First-principles data

When a neutral Co vacancy in Co2ZrSi2 (I4/mmm) (25-atom cell, from the pure elements) is calculated with LDA (remark: doubtful: it includes the strain energy of another functional's geometry), the formation enthalpy is 1.71 eV.
When a neutral Ru-on-Ge antisite in Ru4GeSi3 (R3) (32-atom cell, from the pure elements) is calculated with PET-OMat-S (machine-learned potential), the formation enthalpy is 1.77 eV.
We ran PET-OMAD-S (machine-learned potential) on neutral antimony on the aluminum site (SbAl) in rhombohedral AlGaPSb (R3m) (28-atom supercell, referenced to the pure elements) and found that its formation enthalpy is 1.51 eV.
When a neutral native aluminum interstitial (Al$_{\mathrm{i}}$) in triclinic Al$_{5}$As$_{3}$PSb (P1) (30-atom supercell, referenced to the pure elements) is calculated with MACE-MPA-0+D3(BJ) (machine-learned potential), the formation enthalpy is 1.65 eV.
We ran PBE on a neutral missing aluminum atom (VAl) in rhombohedral AlGaO$_{6}$Sc$_{2}$ (R3) (40-atom supercell, referenced to the pure elements) (remark: doubtful: it includes the strain energy of another functional's geometry) and found that its formation enthalpy is 12.28 eV.
When a neutral missing germanium atom (VGe) (site 2 of 6) in trigonal Ge$_{6}$Si$_{5}$Sn (P3m1) (48-atom supercell, referenced to the pure elements) is calculated with LDA (remark: doubtful: it includes the strain energy of another functional's geometry), the formation enthalpy is 1.27 eV.
When neutral phosphorus on the aluminum site (PAl) in trigonal AlIn$_{2}$P$_{3}$ (P3m1) (24-atom supercell, referenced to the pure elements) is calculated with SCAN, the formation enthalpy is 3.19 eV.
When a neutral missing niobium atom (VNb) (next to 4 C and 2 N) in orthorhombic CNNb$_{2}$ (Pmm2) (32-atom supercell, referenced to the pure elements) is calculated with PBE (remark: doubtful: it includes the strain energy of another functional's geometry), the formation enthalpy is 4.07 eV.
We ran r2SCAN+SOC on a neutral missing tungsten atom (VW) in orthorhombic Mo$_{2}$Si$_{6}$W (C222) (36-atom supercell, referenced to the pure elements) (remark: doubtful: it includes the strain energy of another functional's geometry) and found that its formation enthalpy is 2.65 eV.
We ran LDA on neutral arsenic on the gallium site (AsGa) (next to 4 P) in orthorhombic AlAsGa$_{2}$P$_{2}$ (Imm2) (30-atom supercell, referenced to the pure elements) (remark: doubtful: it includes the strain energy of another functional's geometry) and found that its formation enthalpy is 2.25 eV.
When a neutral missing cobalt atom (VCo) in B2 cobalt aluminide (Pm-3m) (32-atom supercell, Al-rich conditions) is calculated with SevenNet-0 (machine-learned potential), the formation enthalpy is -0.15 eV.
We ran PBEsol on a neutral missing sulfur atom (VS) in a sheet of zirconium(IV) sulfide (ZrS$_{2}$) (36-atom supercell, Zr-rich conditions) (remark: doubtful: it includes the strain energy of another functional's geometry) and found that its formation enthalpy is 0.48 eV.
We ran SevenNet-0 (machine-learned potential) on a neutral Te vacancy (site 2 of 3) in Ga2TeSe (Cm) (36-atom cell, from the pure elements) (remark: doubtful: it includes the strain energy of another functional's geometry) and found that its formation enthalpy is 1.42 eV.
When a neutral missing aluminum atom (VAl) in orthorhombic AlAs$_{4}$Ga$_{3}$ (I222) (biaxially strained by +0.5% in the (100) plane, supercell of 32 atoms, pure-element chemical potentials) is calculated with PBEsol (remark: doubtful), the formation enthalpy is 3.50 eV.
We ran PBEsol on a neutral Mo vacancy in Mo2GaC MAX phase (P63/mmc) (32-atom cell, from the pure elements) and found that its formation enthalpy is 1.44 eV.
When a neutral Al vacancy (next to 1 As and 3 Sb) in Ga2Al2As3Sb (R3m) (32-atom cell, from the pure elements) is calculated with PW91 (remark: doubtful: it includes the strain energy of another functional's geometry), the formation enthalpy is 2.01 eV.
When neutral aluminum on the indium site (AlIn) (site 2 of 2) in rhombohedral Al$_{2}$In$_{2}$N$_{5}$Y (R3m) (40-atom supercell, referenced to the pure elements) is calculated with LDA, the formation enthalpy is -2.36 eV.
We ran MACE-MPA-0 (machine-learned potential) on a neutral Hf vacancy (3-fold site) in Hf2Zr2N3 (R3m) (under -0.8% of biaxial strain in the (0001) plane (on the ordered crystal's own axes), 28-atom cell, from the pure elements) and found that its formation enthalpy is 2.55 eV.
We ran MACE-MPA-0 (machine-learned potential) on a neutral missing tantalum atom (VTa) (11-fold site) in orthorhombic Ge$_{3}$Ta$_{5}$ (Fmmm) (32-atom supercell, Ta-rich conditions) and found that its formation enthalpy is 2.10 eV.
We ran PET-MAD-S 1.6 (machine-learned potential) on a neutral native calcium interstitial (Ca$_{\mathrm{i}}$) in trigonal BaCaGa$_{4}$P$_{4}$ (P-3m1) (30-atom supercell, referenced to the pure elements) and found that its formation enthalpy is -0.18 eV.
We ran PBE on a neutral B vacancy (site 1 of 2) in Mg2AlB6 (P6/mmm) (36-atom cell, from the pure elements) (remark: doubtful: it includes the strain energy of another functional's geometry) and found that its formation enthalpy is 2.51 eV.
We ran SevenNet-0 (machine-learned potential) on neutral silicon on the carbon site (SiC) (site 2 of 5) in rhombohedral C$_{5}$Si$_{4}$Sn (R3m) (40-atom supercell, referenced to the pure elements) and found that its formation enthalpy is 2.23 eV.
When a neutral missing iridium atom (VIr) in tetragonal Co$_{2}$Ga$_{3}$Ir (P4/mmm) (24-atom supercell, referenced to the pure elements) is calculated with SevenNet-0 (machine-learned potential), the formation enthalpy is 0.49 eV.
We ran PBE on a neutral Ge vacancy (site 1 of 2) in MgZnGe2O6 (R3) (40-atom cell, from the pure elements) and found that its formation enthalpy is 9.88 eV.
When a neutral missing chlorine atom (VCl) in beta-magnesium dichloride (+1% biaxial (0001) strain, 72-atom supercell, Mg-rich conditions) is calculated with rVV10, the formation enthalpy is 1.56 eV.
When a neutral missing aluminum atom (VAl) (site 3 of 4) in trigonal Al$_{4}$S$_{3}$Se (P3m1) (32-atom supercell, referenced to the pure elements) is calculated with LDA (remark: doubtful: it includes the strain energy of another functional's geometry), the formation enthalpy is 2.99 eV.
We ran r2SCAN on a neutral Si-on-Ge antisite in Ge3Si3N8 (P-6) (28-atom cell, from the pure elements) (remark: doubtful: it includes the strain energy of another functional's geometry) and found that its formation enthalpy is -2.59 eV.
We ran LDA on a neutral missing oxygen atom (VO) in rutile stannic oxide (24-atom supercell, Sn-rich conditions) (remark: doubtful: it includes the strain energy of another functional's geometry) and found that its formation enthalpy is 1.56 eV.
When a neutral missing oxygen atom (VO) (site 3 of 4) in monoclinic LuO$_{7}$ScSi$_{2}$ (C2) (33-atom supercell, referenced to the pure elements) is calculated with PBE, the formation enthalpy is 5.36 eV.
We ran SCAN on neutral interstitial copper (Cu$_{\mathrm{i}}$) in rhombohedral germanium monoselenide (R3m) (32-atom supercell, Se-rich conditions) (remark: doubtful: it includes the strain energy of another functional's geometry) and found that its formation enthalpy is 1.70 eV.
We ran LDA on a neutral Se vacancy in rock-salt PbSe (Fm-3m) (32-atom cell, Pb-rich) and found that its formation enthalpy is 1.19 eV.
We ran PET-OMAD-S (machine-learned potential) on neutral niobium on the tantalum site (NbTa) in trigonal NbP$_{3}$TaW (P3m1) (24-atom supercell, referenced to the pure elements) and found that its formation enthalpy is -0.21 eV.